tetragonal ordered Ga0.5Al0.5Sb (space group #115), neutral Al on the Ga site (AlGa), 32-atom cell | HSE06@PBE | theoretical widest gap near the Fermi level 1.440 eV | theoretical gap between filled and empty levels 1.440 eV
tetragonal zirconium oxide (space group #137) | DFT (PBE) | theoretical widest gap near the Fermi level 4.054 eV | theoretical gap between filled and empty levels 4.054 eV; vs experiment: band gap 5.8 eV (tetragonal)
monoclinic In2GaN3 (space group #12), under +2.25% of biaxial strain in the (10-10) plane ({211} on the underlying cubic axes) | DFT-LDA | theoretical widest gap near the Fermi level 0.234 eV | theoretical gap between filled and empty levels 0.234 eV
trigonal InGaAlAs3 (space group #156) | HSE06 hybrid DFT | theoretical widest gap near the Fermi level 1.005 eV | theoretical gap between filled and empty levels 1.005 eV